Simulation summary

[r2SCAN+rVV10] Fd-3m ZnAl2O4(111) on Pnna BiNbO4(010): work of separation = 1.95 J/m², interface dipole = 2.45 eV
[r2SCAN+rVV10] film of P63mc GaN(0001)A on P-3m1 Tm2O2S(0001): work of separation = 2.48 J/m², shortest distance across = 1.90 Å
[r2SCAN+rVV10] film of P63/mmc Co(0001) on F-43m BP(111)B (remark: this method failed a lab check: work of separation): work of separation = 2.52 J/m²
[r2SCAN+rVV10] film of P21/c La2Si2O7(001) on I-42d CdGeAs2(110): work of separation = 0.46 J/m²